According to DFT-PBEsol, the (11-20) surface of trigonal ordered AlP0.5Sb0.5 (P3m1) (t_film = 14.3 Å) has an electron affinity χ of 4.12 eV.
According to DFT-PBEsol, the (001) surface of rock-salt KCl (Fm-3m) (12.5 Å film) has an electron affinity χ of 1.21 eV. Measurements on KCl (Fm-3m) find an electron affinity of 0.38 eV (single crystal, additively coloured crystal with K colloids, 300-450 C, assuming metal work function 2.2 eV, electronic conductivity temperature dependence).
According to PET-OMat-S (machine-learned potential), tetragonal ordered Hg0.5Zn0.25Cd0.25Te (I-42m) has an E_form of -0.31 eV per atom.
According to DFT-PBE, a neutral S vacancy in a sheet of WS2 (36-atom cell) has a VBM depth below vacuum of 5.69 eV.
At the AM05 level, orthorhombic hafnium nitride (HfN) (Immm) shows an average DOS within approximately ±0.4 eV of the Fermi level of 0.295 states/eV per atom.
According to DFT-PBEsol, monoclinic ordered Sc0.6Al0.2In0.2N (Cm) has a reciprocal of the direction-averaged inverse hole effective mass of 0.587 m_0, a polycrystalline shear modulus in the Voigt-Reuss-Hill approximation of 136.0 GPa, a VRH Young's modulus of 334.8 GPa, a maximum phonon frequency at Γ (simulation cell) of 648.3 1/cm and a ΔE_mix vs. C2/m Sc3In2N5 and C2/m Sc3Al2N5 of 24.36 meV/atom.
According to DFT-PBE, the neutral carbon self-interstitial in β-silicon carbide (54 atoms/cell) (remark: doubtful: the moment doesn't fit the electron count, so bands are partly filled on this k-mesh) has a total spin moment m_s of the cell of 0.963 μB and a largest local magnetic moment (spin contribution) of 0.294 μB.
At the DFT-PBE level, the (1 0 0) surface of monoclinic AlGaO3 (t_film = 17.7 Å) shows an electron affinity χ of 3.84 eV.